First-principles data

According to scalar-relativistic r2SCAN, an isolated pair of neutral As and Os atoms (lowest electronic state found, spin-unrestricted) has a net number of unpaired electrons at 0.8 Å of 1, a net number of unpaired electrons at 0.9 Å of 1, a net number of unpaired electrons at 1 Å of 1, a net number of unpaired electrons at 1.1 Å of 1, a net number of unpaired electrons at 1.2 Å of 1 and a net number of unpaired electrons at 1.3 Å of 1.

At the optB88-vdW//rev-vdW-DF2 level, the dissociation of adsorbed AlCl₂F into adsorbed AlClF and Cl on the Al/Ni-terminated NiAl(110) surface (remark: this method puts whole depositions too far uphill) shows a reaction energy E_rxn, non-interacting separate adsorbates of 0.34 eV.